Computed values

Compound & Symmetry & System & Functional & Result \\
\hline
Ag6SrSi2 & P4/mmm & in the unit cell of CaAg6Si2 & PET-OMAD-S (machine-learned potential) & bulk modulus B0 104 GPa \\
PbLi2Si & F-43m & - & WC & computed energy band gap 0.0 eV \\